DFT results

Hf3Sb in Pm-3n / DFT-r2SCAN / volume 21.4 Å³ per atom
W3RhP2 in P21/m / r²SCAN+rVV10 / volume 13.9 Å³ per atom
SrY2NiO5 in C2/c, #15 / r²SCAN+U / volume 13.3 Å³ per atom
LaHfO2(AsO4) in P-1, #2 / r²SCAN+rVV10 / volume 13.3 Å³ per atom
TeSe2 in P3m1, #156 / r²SCAN+D4 / volume 27.8 Å³ per atom
TiNbVIn in F-43m, #216 / DFT-r2SCAN / volume 17.6 Å³ per atom
Fe2Ru3RhSn2 in Pn-3m, #224 / DFT-r2SCAN / volume 14.8 Å³ per atom
Cu2Zn3S4 in C2, #5 / r²SCAN+rVV10 / volume 17.8 Å³ per atom
Co23Ni3 in P-43m, #215 / DFT-r2SCAN / volume 10.9 Å³ per atom
MoO2F2 (molybdenum difluoride dioxide) in Pmn2_1, #31, NM calculation / r²SCAN+rVV10 / volume 18.2 Å³ per atom
MgVO2 in C2/m, #12 / r²SCANh / volume 9.6 Å³ per atom
SrTaSO7 in P1, #1 / DFT-r2SCAN / volume 13.8 Å³ per atom